Calculated properties

1. Al8Ni7Sr [R3m, no. 160]: r²SCAN V/N 14.3 A^3/atom